Simulation summary

formula  case  theory  remark  result
dissociation of adsorbed CHNH into adsorbed CNH and H on the Ni/Si-terminated NiSi(111) surface  -  optB88-vdW//rev-vdW-DF2  not checked against measurements  reaction energy E_rxn, non-interacting separate adsorbates 0.40 eV
the reaction Ru(Cp)* + O* → Ru* + cyclo[CH(O)CHCHCHCH]* on Ru(10-15)  -  optB88-vdW//rev-vdW-DF2  this method puts whole depositions too far uphill  reaction energy E_rxn, non-interacting separate adsorbates 1.71 eV
model SiOCH: methylated a-SiO2, 2.8 Si-CH3 nm⁻², 1.4 OH nm⁻²  reaction BuCCH → C6H9* + H* (by C-H scission, opening one of the surface's Si-O bonds; BuCCH = 1-hexyne), 1.45 nm² of surface per supercell  r2SCAN+rVV10  not checked against measurements; one patch of a glass that a learned potential made; the slab may have a lower form  E(adsorbed products) − E(separated reactants), with the surface annealed -0.42 eV
bare Mo(110) slab  reaction [O]* + Ru(tmm)(CO)3 → [O]Ru(tmm)(CO)2* + CO (Ru(tmm)(CO)3 = tricarbonyl(trimethylenemethane)ruthenium) at a full inhibitor layer of acetic acid (bound by AcOH → C2H3O* + O* + ½ H2; 3.9 per nm²), less one molecule per cell,, 1.54 nm² of surface per supercell  rev-vdW-DF2//r2SCAN+rVV10  not checked against measurements  reaction energy from the separated reactants to the adsorbed products -0.78 eV; reaction energy from the separated reactants to the separated products 0.81 eV
Langmuir–Hinshelwood reaction of Ta(CH3)2* with H* yielding Ta(CH3)* and CH4* on N-terminated epsilon-TaN(10-11)  -  optB88-vdW//rev-vdW-DF2  this method puts whole depositions too far uphill  reaction energy E_rxn, non-interacting separate adsorbates 0.94 eV
dissociation of adsorbed Al(CH3)2I into adsorbed Al(CH3)2 and I on Cu(111)  -  optB88-vdW//rev-vdW-DF2  this method puts whole depositions too far uphill  reaction energy E_rxn, non-interacting separate adsorbates 0.12 eV
bare W(110)  reaction Ru(EtCp)(dmpd) → C14H19Ru* + H* (by C-H scission; Ru(EtCp)(dmpd) = (2,4-dimethylpentadienyl)(ethylcyclopentadienyl)ruthenium), 1.13 nm² cell  r2SCAN+rVV10  not checked against measurements  reaction energy from the separated reactants to the adsorbed products -6.63 eV
clean rutile TiO2(110) surface  etch step *OH + *OH → *O + H2O(g) (H2O forming from OH and a neighbouring OH; once the site has reacted with 2 HBr), periodic surface cell, 1.15 nm² in area  rev-vdW-DF2//r2SCAN+rVV10  not checked against measurements; other bonds change too; sensitive to the slab's thickness; the initial surface may have a lower form  ΔE_rxn (separated products, best site found) 1.47 eV
surface reaction CH2CHC* + O* ⟶ CH2CC* + OH* on the Ir(211) slab  -  rev-vdW-DF2  not checked against measurements  reaction energy E_rxn, non-interacting separate adsorbates -0.09 eV
the reaction C2H6* → 2 CH3* on Si/Ti-terminated Ti5Si3(0001)  -  rev-vdW-DF2  not checked against measurements; the program warned about an electronic state  reaction energy E_rxn, non-interacting separate adsorbates -1.85 eV
CuCl* → Cu* + Cl* on Al-terminated θ-CuAl2(001)  -  optB88-vdW//rev-vdW-DF2  this method puts whole depositions too far uphill; the surface itself rearranges  reaction energy E_rxn, non-interacting separate adsorbates -0.05 eV
amorphous Ta2O5 film surface with an areal OH density of 4.7/nm²  reaction Si(nPr)(OMe)3 → Si(nPr)(OMe)2* + OMe* (Si(nPr)(OMe)3 = trimethoxy(propyl)silane), 1.27 nm² of surface per supercell  HSE06-D3(BJ)//r2SCAN+rVV10  not checked against measurements; one patch of a glass that a learned potential made; the slab has a lower form  E(adsorbed products) − E(separated reactants), with the surface annealed -1.59 eV
amorphous Al2O3 film surface with an areal OH density of 7.2/nm²  reaction O-H* + Hf(NMe2)4 → O-Hf(NMe2)3* + HNMe2 (Hf(NMe2)4 = tetrakis(dimethylamido)hafnium) at a full inhibitor layer of acetic acid (bound by AcOH + OH* → C2H3O2* + H2O; 5.4 per nm²), less one molecule per cell,, 1.11 nm² of surface per supercell  r2SCAN+rVV10  not checked against measurements; one patch of a glass that a learned potential made; the reference layer relaxed to a lower form; the slab has a lower form  reaction energy from the separated reactants to the separated products 0.21 eV
the reaction SiN(C(CH3)(NCH(CH3)2))(CH(CH3)2)* → iPr-amd* + Si* on Si-terminated CoSi2(111)  iPr-amd: N,N'-diisopropylacetamidinate  RPBE//rev-vdW-DF2  not checked against measurements  reaction energy E_rxn, non-interacting separate adsorbates 1.13 eV
surface reaction SiHF(a) → SiF(a) + H(a) on the Si termination of hexagonal MoSi2(10-11)  -  r2SCAN+rVV10//rev-vdW-DF2  not checked against measurements  reaction energy E_rxn, non-interacting separate adsorbates -0.55 eV
dissociation of adsorbed Ti(NH)F4 into adsorbed Ti(NH)F3 and F on the N/Ti-terminated TiN(100) surface  -  r2SCAN+rVV10//rev-vdW-DF2  this method puts whole depositions too far uphill  reaction energy E_rxn, non-interacting separate adsorbates 0.00 eV
amorphous HfO2 with 6.7 OH per nm²  reaction [CHO2]* + HfCl4 → Cl* + [CHO2]HfCl3* at a full inhibitor layer of HCOOH (bound by HCOOH + OH* → CHO2* + H2O; 6.7 per nm²), less one molecule per cell,, 1.19 nm² cell  ωB97M-V//r2SCAN+rVV10  not checked against measurements; in the adsorbed product the ligand only bridges to the surface; one patch of a glass that a learned potential made; other bonds change too  reaction energy from the separated reactants to the adsorbed products -1.45 eV
β-Si3N4(0001) without adsorbates  reaction Hf(NEtMe)4 → Hf(NEtMe)3* + NEtMe* (dissociative adsorption), slab model with a 1.50 nm² lateral cell  rev-vdW-DF2//r2SCAN+rVV10  not checked against measurements; other bonds change too  reaction energy relative to the separated reactants -5.39 eV
MgF2(110)  ligand transfer F* + SiCl2(CH3)2 → Cl* + SiFCl(CH3)2, which hands Cl to a top Mg atom (originally bonded to 5 F), periodic surface cell, 1.58 nm² in area  rev-vdW-DF2//r2SCAN+rVV10  not checked against measurements; the ligand ends on another atom  reaction energy from the separated reactants to the separated products -0.01 eV; energy change on desorption of the gaseous product 0.67 eV
surface reaction CH3CCH* → CH3CC* + H* on the Si-terminated MnP-type RhSi(011) surface (axes b < a < c)  -  rev-vdW-DF2  not checked against measurements  reaction energy E_rxn, non-interacting separate adsorbates 0.60 eV
clean Si(001)-(2×1)  reaction H2O(g) → OH* + H* (dissociative adsorption) at neighbouring atoms of two dimers in one row (bare Ge and bare Ge), slab model with a 2.36 nm² lateral cell  HSE06-D3(BJ)//r2SCAN+rVV10  not checked against measurements; a state with two lone dangling bonds may have a lower, spin-polarized form  reaction energy relative to the separated reactants -0.98 eV
reaction Al(Me-amd)(C2H5)2* → Al(C2H5)2* + Me-amd* on Al-terminated RuAl(100)  Me-amd: N,N'-dimethylacetamidinate  rev-vdW-DF2  this method puts whole depositions too far uphill  reaction energy E_rxn, non-interacting separate adsorbates 0.15 eV
reaction ScCp2Cl* + H* → ScCp2* + HCl* on Al/Sc-terminated Al3Sc(111)  -  RPBE//rev-vdW-DF2  this method puts whole depositions too far uphill  reaction energy E_rxn, non-interacting separate adsorbates 2.06 eV
the reaction SiH3N(C(CH3)(NCH3))(CH3)* → SiH2N(C(CH3)(NCH3))(CH3)* + H* on Ru/Si-terminated CsCl-type RuSi(110)  -  r2SCAN+rVV10//rev-vdW-DF2  not checked against measurements  reaction energy E_rxn, non-interacting separate adsorbates -0.18 eV
Al(CH3)Cl* → AlCl* + CH3* on Al-terminated Al3Ti(110)  -  optB88-vdW//rev-vdW-DF2  this method puts whole depositions too far uphill  reaction energy E_rxn, non-interacting separate adsorbates 0.49 eV
dissociation of adsorbed OCHCHCO into adsorbed OCCHCO and H on Co(0001)  -  optB88-vdW//rev-vdW-DF2  not checked against measurements  reaction energy E_rxn, non-interacting separate adsorbates -0.18 eV
surface reaction Rh(CH2CHCH2)3* + O* ⟶ Rh(CH2CHCH2)2* + CH2CHCH2O* on the Rh(111) slab  -  r2SCAN+rVV10//rev-vdW-DF2  this method puts whole depositions too far uphill; the slab's lower magnetic state isn't used  reaction energy E_rxn, non-interacting separate adsorbates -2.03 eV
dissociation of adsorbed CH3NH into adsorbed CH2NH and H on the Al/Rh-terminated RhAl(110) surface  -  rev-vdW-DF2  not checked against measurements  reaction energy E_rxn, non-interacting separate adsorbates 0.14 eV